Simulation summary

| compound | method | remark | reaction energy (each species adsorbed separately) [eV] |
|---|---|---|---|
| the reaction CHCHCCH2O* + O* → CCHCCH2O* + OH* on Ru(10-11) | r2SCAN+rVV10//rev-vdW-DF2 | not checked against measurements | 0.37 |
| dissociation step *Al(CH3)Cl → *AlCl + *CH3 on the (111) facet of Mo | RPBE//rev-vdW-DF2 | this method puts whole depositions too far uphill | 0.03 |